Calculated properties

formula; method; result
F-43m InSb(110) on Pm-3m KMnF3(110); r2SCAN+rVV10; "work of separation 0.50 J/m²; shortest distance across 2.18 Å; interface dipole 0.39 eV"
Cmc21 Ca3Ti2O7(100) on P-4m2 Ga2AsP(001) [zincblende (100)]; r2SCAN+rVV10; "work of separation 1.24 J/m²; shortest distance across 1.90 Å; interface dipole -2.66 eV"
RbYS2(11-20) (R-3m) on top of SrGeO3(11-1) (C2/c); r2SCAN+rVV10 with HSE06 band edges; "valence offset (film less substrate) 2.18 eV; conduction offset (film less substrate) 0.14 eV"
OsO2/β-Ga2O3(001); r2SCAN meta-GGA; interface energy 1.44 J/m²